With PBEsol, we obtain for a (111) film of CmPd3 (about 7 Å thick, with Zr for the outermost Cm) a N(E) within ~0.2 eV of EF of 0.506 states/eV per atom, a spin polarisation in the vicinity of the Fermi level of 1.67 % and a maximum site-projected spin moment of 6.555 μB.
Calculations on a (0 1 0) slab of MoTa5 (No. 65) (slab thickness = 13.8 Å) with r2SCAN yield a N(E) within ~0.2 eV of EF of 1.184 states/eV per atom.
Calculations on a (10-10)-oriented slab of BaCa3Pd (thickness ≈ 14 Å, indices referred to the ordered cell) with PBEsol yield a N(E) within ~0.2 eV of EF of 0.975 states/eV per atom.
Calculations on a (1 1 0) slab of orthorhombic SnTi3 (slab thickness = 15.0 Å) with HSEsol yield a N(E) within ~0.2 eV of EF of 0.668 states/eV per atom.
With r2SCAN, we obtain for a (010) film of NbW2Mo (about 9 Å thick (on the ordered crystal's own axes), with V for the outermost Mo) a N(E) within ~0.2 eV of EF of 0.718 states/eV per atom.
Calculations on a (10-10) film of Zr3Ir2PdAl3 (about 12 Å thick (on the ordered crystal's own axes), with Ta for the outermost Zr) with HSE06 yield a N(E) within ~0.2 eV of EF of 0.467 states/eV per atom.
With r2SCAN, we obtain for a (1 1 0) slab of Ge4La2PdRh (No. 38) (slab thickness = 4.6 Å) a N(E) within ~0.2 eV of EF of 0.634 states/eV per atom.
Calculations on a (11-20) slab of AlLa2Pt (No. 160) (slab thickness = 11.3 Å) with PBEsol yield a N(E) within ~0.2 eV of EF of 0.975 states/eV per atom.
With HSE06, we obtain for a (1 0 0) slab of Ga5Ge (No. 65) (slab thickness = 11.7 Å) (remark: doubtful) a N(E) within ~0.2 eV of EF of 0.355 states/eV per atom.
With LDA, we obtain for a (1 1 0) slab of OSiTi3 (No. 63) (slab thickness = 11.9 Å) a N(E) within ~0.2 eV of EF of 0.672 states/eV per atom.
Calculations on the (10-10) surface of Co2Pd (P-62m) (11.7 Å film) with PBEsol yield a N(E) within ~0.2 eV of EF of 1.113 states/eV per atom, a spin polarisation in the vicinity of the Fermi level of -70.54 % and a maximum site-projected spin moment of 1.986 μB.
With PBEsol, we obtain for a (11-20) slab of O12V6W (No. 148) (slab thickness = 8.9 Å) a N(E) within ~0.2 eV of EF of 0.488 states/eV per atom, a spin polarisation in the vicinity of the Fermi level of 97.76 % and a maximum site-projected spin moment of 1.736 μB.
Calculations on a (1 0 0) slab of Co3Fe2Ni4 (No. 12) (slab thickness = 10.0 Å) with HISS (remark: doubtful: the run may have ended in a false, metastable or unconverged electronic or spin state) yield a N(E) within ~0.2 eV of EF of 0.175 states/eV per atom, a spin polarisation in the vicinity of the Fermi level of 23.86 % and a maximum site-projected spin moment of 3.347 μB.
With HISS, we obtain for a (001) film of ErTiGe (about 8 Å thick, with La for the outermost Er) a N(E) within ~0.2 eV of EF of 0.297 states/eV per atom, a spin polarisation in the vicinity of the Fermi level of 6.62 % and a maximum site-projected spin moment of 0.833 μB.
Calculations on GeInTe3 (No. 11) with r2SCAN yield a N(E) within ~0.2 eV of EF of 0.348 states/eV per atom.
With HSE12s, we obtain for a (11-20) slab of Al5IrNi2Rh2 (No. 160) (slab thickness = 8.3 Å) a N(E) within ~0.2 eV of EF of 0.338 states/eV per atom.